Calculated properties

Compound	Symmetry	Case	Functional	V/N [Å^3/atom]
GaAl3P2As2	Pmm2, No. 25	at p = 4.5 GPa	PET-MAD-S 1.6 (machine-learned potential)	20.5
Zn5S4Se	R3m	-	HSE03	20.6
K3NaCu2As2	Pm, No. 6	-	DFT-HSE06	26.9
strontium disulfide	C2/c, No. 15	-	DFT-r2SCAN	25.7